Q: What does OFR2 give for Ta<sub>8</sub>Ge (space group I4/mmm)?
A: The near-Fermi-level density of states (DOS, window half-width ≈ 0.2 eV) is 0.870 states/eV per atom.

Task: estimate the DFT (PBEsol) result for Mn<sub>3</sub>ZnSeTe<sub>3</sub> (space group P3m1).
Answer: near-Fermi-level density of states (DOS, window half-width ≈ 0.2 eV) 0.473 states/eV per atom, spin polarization around the Fermi energy -74.24 % and largest single-site spin moment (m<sub>max</sub>) 4.313 Bohr magnetons

Task: estimate the rMS-RPBEl result for FePt2Ni (space group P4/mmm) (-0.75% biaxial strain in the (001) plane).
Answer: near-Fermi-level density of states (DOS, window half-width ≈ 0.2 eV) 0.650 states/eV per atom, mean Fermi speed 4.190 10⁵ m/s, spin polarization around the Fermi energy -54.79 %, largest single-site spin moment (m<sub>max</sub>) 3.340 Bohr magnetons, strain-induced change in total energy 1.719 meV atom⁻¹ and ⟨σ<sub>∥</sub>⟩ (tension positive) -2.656 GPa

Q: What does r2SCAN meta-GGA give for BaVSe3 (space group Pm-3m)?
A: The near-Fermi-level density of states (DOS, window half-width ≈ 0.2 eV) is 1.056 states/eV per atom, the spin polarization around the Fermi energy is 78.81 % and the largest single-site spin moment (m<sub>max</sub>) is 1.591 Bohr magnetons.

Q: What does DFT (PBEsol) give for Sr<sub>2</sub>PdAg (space group P4/mmm)?
A: The near-Fermi-level density of states (DOS, window half-width ≈ 0.2 eV) is 0.495 states/eV per atom, the mean Fermi speed is 5.729 10⁵ m/s and the energy relative to the P21/m phase is 58.78 meV atom⁻¹.

Q: What does mBEEF give for Ca<sub>2</sub>Pd<sub>3</sub>AgGa<sub>4</sub> (space group P-4m2) (-1% biaxial strain in the (001) plane)?
A: The near-Fermi-level density of states (DOS, window half-width ≈ 0.2 eV) is 0.471 states/eV per atom.

Q: What does r2SCAN meta-GGA give for In4GaAs3Sb2 (space group Imm2) (+2.25% biaxial strain in the (010) plane)?
A: The near-Fermi-level density of states (DOS, window half-width ≈ 0.2 eV) is 0.524 states/eV per atom, the strain-induced change in total energy is 10.01 meV atom⁻¹ and the ⟨σ<sub>∥</sub>⟩ (tension positive) is 2.615 GPa.

Task: estimate the r2SCAN meta-GGA result for Ta<sub>2</sub>Si (space group I4/mcm) (+2.4% uniaxial strain along [110], other dimensions held).
Answer: near-Fermi-level density of states (DOS, window half-width ≈ 0.2 eV) 0.499 states/eV per atom, strain-induced change in total energy 11.05 meV atom⁻¹ and uniaxial stress (+ tensile, − compressive) 8.976 GPa

Q: What does DFT (PBEsol) give for CuZr (space group Cm) (-4.5% uniaxial strain along [001], other dimensions held)?
A: The near-Fermi-level density of states (DOS, window half-width ≈ 0.2 eV) is 0.998 states/eV per atom, the strain-induced change in total energy is 20.23 meV atom⁻¹ and the uniaxial stress (+ tensile, − compressive) is -8.694 GPa.

Task: estimate the LDA+SOC result for CaNbS<sub>3</sub> (space group Pm-3m).
Answer: near-Fermi-level density of states (DOS, window half-width ≈ 0.2 eV) 0.282 states/eV per atom

Q: What does vdW-DF-C09 give for Sc<sub>2</sub>FeVO<sub>6</sub> (space group R3)?
A: The near-Fermi-level density of states (DOS, window half-width ≈ 0.2 eV) is 1.055 states/eV per atom, the spin polarization around the Fermi energy is -1.50 % and the largest single-site spin moment (m<sub>max</sub>) is 3.526 Bohr magnetons.

Task: estimate the TM result for LuNiPb (space group P6<sub>3</sub>mc) (at 2 GPa).
Answer: near-Fermi-level density of states (DOS, window half-width ≈ 0.2 eV) 0.718 states/eV per atom

Q: What does SOGGA give for Nb2Se (space group P4/nmm) (-1% biaxial strain in the (001) plane)?
A: The near-Fermi-level density of states (DOS, window half-width ≈ 0.2 eV) is 0.710 states/eV per atom.

Task: estimate the mTASK result for ZrSi<sub>3</sub>C<sub>2</sub>Ge<sub>2</sub> (space group P-4m2).
Answer: near-Fermi-level density of states (DOS, window half-width ≈ 0.2 eV) 0.230 states/eV per atom

Q: What does SCAN give for CoAgAl2 (space group Fm-3m) (at 7.5 GPa)?
A: The near-Fermi-level density of states (DOS, window half-width ≈ 0.2 eV) is 0.543 states/eV per atom and the mean Fermi speed is 5.426 10⁵ m/s.

Task: estimate the TM result for GeSi<sub>2</sub>C<sub>2</sub> (space group R3m) (on the lattice of SnSi2C2).
Answer: near-Fermi-level density of states (DOS, window half-width ≈ 0.2 eV) 0.120 states/eV per atom

Task: estimate the DFT (PBEsol) result for Hf<sub>4</sub>Ru<sub>5</sub>Zn (space group P4/mmm) (at 15 GPa).
Answer: near-Fermi-level density of states (DOS, window half-width ≈ 0.2 eV) 0.339 states/eV per atom

Q: What does DFT (PBEsol) give for LaAuSi (space group P6<sub>3</sub>mc)?
A: The near-Fermi-level density of states (DOS, window half-width ≈ 0.2 eV) is 0.519 states/eV per atom, the G<sub>Hill</sub> is 42.98 GPa, the VRH Young's modulus is 112.0 GPa, the stiffness matrix element C11 is 183.5 GPa, the stiffness matrix element C12 is 75.83 GPa and the stiffness matrix element C13 is 71.15 GPa.

Q: What does OFR2 give for orthorhombic Rb2PdPtO4 (space group Amm2) (-1.2% biaxial strain in the (100) plane)?
A: The near-Fermi-level density of states (DOS, window half-width ≈ 0.2 eV) is 0.755 states/eV per atom.

Task: estimate the revTPSS result for Ti<sub>4</sub>AuAsP<sub>2</sub> (space group P-6m2).
Answer: near-Fermi-level density of states (DOS, window half-width ≈ 0.2 eV) 0.816 states/eV per atom

Q: What does r2SCAN meta-GGA give for ScFeC<sub>2</sub> (space group Amm2) (+0.8% biaxial strain in the (001) plane)?
A: The near-Fermi-level density of states (DOS, window half-width ≈ 0.2 eV) is 0.474 states/eV per atom, the mean Fermi speed is 2.641 10⁵ m/s, the spin polarization around the Fermi energy is -51.02 % and the largest single-site spin moment (m<sub>max</sub>) is 1.706 Bohr magnetons.

Q: What does DFT-LDA give for SrGe<sub>2</sub>P<sub>2</sub> (space group R-3m) (+1.5% uniaxial strain along [0001], other dimensions held)?
A: The near-Fermi-level density of states (DOS, window half-width ≈ 0.2 eV) is 0.072 states/eV per atom.

Q: What does MS-B86bl give for InTe<sub>2</sub> (space group P6<sub>3</sub>/mmc)?
A: The near-Fermi-level density of states (DOS, window half-width ≈ 0.2 eV) is 0.631 states/eV per atom.

Task: estimate the AM05+U+SOC result for CaAuP (space group I-4m2).
Answer: near-Fermi-level density of states (DOS, window half-width ≈ 0.2 eV) 0.264 states/eV per atom